First-principles data

When a surface O atom (bonded to Si, and to Ge of the adsorbate; 0.3 Å below the adsorbate-free surface's top heavy atom) beside the adsorbed product of the step O-GeH3* + O3 → O-GeH2(OOOH)* (earlier: Ge2H6 binds at O-H and loses GeH3 as GeH4; GeH3 = germyl) on α-cristobalite SiO2 (101) with silanol number αOH = 4.9 nm⁻² (single silanols) (coverage 0.61 × 10¹⁴ cm⁻²) is calculated with r2SCAN ΔSCF on r2SCAN+rVV10 geometries (remark: its lab check passed, but had no case like this; the product may have lower forms), the O 1s BE (vs. E_vac of the adsorbate-free surface, one-point calibration to experiment) is 537.60 eV, the O 1s binding energy shift relative to the substrate peak is -0.37 eV, the ΔBE_initial(O 1s) vs. substrate peak is -0.05 eV and the final-state term of ΔEB(O 1s) relative to the substrate peak is -0.32 eV.
When a surface O atom (bonded to H and 2 Hf; 0.1 Å above the adsorbate-free surface's top heavy atom) beside reacted H2O2 (split into HO2 (on Hf) and H (on O)) on bare m-HfO2(001) surface (coverage 0.95 × 10¹⁴ cm⁻²) is calculated with r2SCAN ΔSCF on r2SCAN+rVV10 geometries (remark: its lab check passed, but had no case like this; the surface is metastable, as it has a lower form; other products may be lower), the O 1s BE (vs. E_vac of the adsorbate-free surface, one-point calibration to experiment) is 537.44 eV, the O 1s binding energy shift relative to the substrate peak is 1.39 eV, the ΔBE_initial(O 1s) vs. substrate peak is 0.38 eV and the final-state term of ΔEB(O 1s) relative to the substrate peak is 1.01 eV.